First-principles data

| formula | symmetry | case | theory | remark | net spin on all the Hf atoms [electrons] | net spin on all the O atoms [electrons] | net spin on all the Y atoms [electrons] |
|---|---|---|---|---|---|---|---|
| HfO2 | Pca21 | Y on Hf's site, charge +1, spin 1, about C1 symmetry | DD-PBE0 on HSE06 geometries | a lower, rearranged state exists; the defect's images may have set the spin's place; the electron may be partly the host's own | -0.07 | 2.07 | 0.00 |